Simulation summary

amorphous ZrO2 film with TiN(001) top and bottom electrodes and 5.2 × 10¹⁴ cm⁻² of extra oxygen, interstitial H (2.0 Å into the amorphous ZrO2 from the electrode's outer plane; nearest its centre are H at 0.0 Å, O at 1.0 Å and O at 2.0 Å) in a stack by PBEsol on r2SCAN geometries (remark: atoms' shifts narrowly missed their lab check; one small model of the interface) → initial-state Zr 3d binding-energy shift caused by the defect (one atom 2.7 Å from the defect's centre, the lower in value of 2 sorts there) -0.06 eV, initial-state Zr 3d binding-energy shift caused by the defect (one atom 2.7 Å from the defect's centre, the higher in value of 2 sorts there) 0.02 eV, initial-state Zr 3d binding-energy shift caused by the defect (one atom 2.9 Å from the defect's centre) 0.04 eV, initial-state Ti 2p binding-energy shift caused by the defect (one atom 2.9 Å from the defect's centre) 0.04 eV, initial-state O 1s binding-energy shift caused by the defect (one atom 3.1 Å from the defect's centre) 0.03 eV, initial-state Ti 2p binding-energy shift caused by the defect (one atom 3.1 Å from the defect's centre) 0.03 eV
all-amorphous ZrO2-on-SiO2 stack, O vacancy (charge 0; 2.8 Å into the amorphous ZrO2 from the interface; nearest its centre are O at 1.5 Å, O at 1.6 Å and Zr at 1.6 Å) in a stack by PBEsol on HSE06 geometries (remark: atoms' shifts narrowly missed their lab check; one small model of the interface; includes a wider rearrangement of the stack; atoms move off their sites) → initial-state Zr 3d binding-energy shift caused by the defect (one atom 3.0 Å from the defect's centre) -0.51 eV, initial-state O 1s binding-energy shift caused by the defect (one atom 3.1 Å from the defect's centre, the 4th highest in value of 4 sorts there) -0.35 eV, initial-state O 1s binding-energy shift caused by the defect (one atom 3.1 Å from the defect's centre, the 3rd highest in value of 4 sorts there) -0.07 eV, initial-state O 1s binding-energy shift caused by the defect (one atom 3.1 Å from the defect's centre, the 2nd highest in value of 4 sorts there) 0.08 eV, initial-state O 1s binding-energy shift caused by the defect (one atom 3.1 Å from the defect's centre, the highest in value of 4 sorts there) 0.53 eV, initial-state Zr 3d binding-energy shift caused by the defect (one atom 3.1 Å from the defect's centre) -0.18 eV